Compound & Symmetry & System & Theory & Result \\
\hline
tetragonal Al2InN3 & I-4m2 & biaxially strained by +0.5% in the (001) plane & HSE & calculated minimum direct band gap 2.935 eV \\
orthorhombic TlAl2Ir3Mn3Ta3 & Imm2 & under biaxial strain of -2.25% in the (001) plane, other dimensions fixed & HISS & calculated minimum direct band gap 1.694 eV; strain energy per atom 28.64 meV/atom; ⟨σ∥⟩ (tension positive) -14.74 GPa \\
cubic AuSr2As & Fm-3m & - & RS-DDH & calculated minimum direct band gap 0.960 eV \\
trigonal Rb2CsAt3 & P-3m1 & under biaxial strain of +1% in the (0001) plane, other dimensions fixed & DSH & calculated minimum direct band gap 5.471 eV \\
Ag2TeBr6 & R-3 & on the lattice of Ag2TeCl6 & r²SCAN & calculated minimum direct band gap 2.041 eV \\
rhombohedral Pb4Mg3S7 & R-3m & +0.75% [0001] uniaxial strain & HSE & calculated minimum direct band gap 1.431 eV \\
monoclinic Sn2LaKO6 & C2/m & - & HSE & calculated minimum direct band gap 4.355 eV; VRH shear modulus G 34.74 GPa; Hill Young's modulus EH 92.64 GPa; Poisson's ratio (Voigt–Reuss–Hill average) 0.334; longitudinal sound speed in the polycrystalline material 5.522 km/s; isotropic aggregate VS 2.760 km/s \\
triclinic LiSe & P-1 & - & HSE & calculated minimum direct band gap 1.943 eV \\
trigonal TiBaP2O8 & P-3m1 & - & DD-PBE0 & calculated minimum direct band gap 5.313 eV \\
Mg3Se2Te & Imm2 & - & rMGGAC & calculated minimum direct band gap 3.502 eV \\
monoclinic TeI3 & Cm & fixed TeBr3 cell & optB88-vdW & calculated minimum direct band gap 0.647 eV \\
orthorhombic HgAg2GeSe2Te2 & Fmm2 & -1.5% [100] uniaxial strain & HSE & calculated minimum direct band gap 0.316 eV; strain energy per atom 0.753 meV/atom; uniaxial stress σ (positive in tension) -0.524 GPa \\
rhombohedral HfZnO3 & R3c & - & GW (G₀W₀@r²SCAN) & calculated minimum direct band gap 5.519 eV \\
monoclinic HgCu2SiSTe2Se & Cm & - & HSE & calculated minimum direct band gap 1.099 eV \\
Mg2Pb3S3Se2 & R-3m & - & HISS & calculated minimum direct band gap 1.623 eV; harmonic mean of the directional hole effective masses 0.257 m_0 \\
Hg3Zn2Te5 & I-4m2 & +1.2% uniaxial strain along [001] & HSE & calculated minimum direct band gap 0.625 eV; strain energy per atom 0.473 meV/atom; uniaxial stress σ (positive in tension) 0.389 GPa \\